Calculated properties

[DFT (PBEsol)] anatase TiO2 with 1 Gd for Ti and 1 interstitial H in 8 formula units, lowest arrangement found, stress-free, space group P1, the ideal anatase cell's axes a ≤ b (remark: not checked against measurements; the cell is polar, so this may be a frozen ferroelectric's response; includes local shifts around the defects): ionic polarization P_ion (nominal charges) = 5.9 μC/cm2
[DFT (PBEsol)] RP-type layered perovskite Sr3Hf2O7, (001) film at +2% biaxial strain, space group Cmc21, the ideal Ruddlesden-Popper cell's axes a ≤ b (remark: not checked against measurements; the cell is polar, so this may be a frozen ferroelectric's response): ionic polarization P_ion (nominal charges) = 7.3 μC/cm2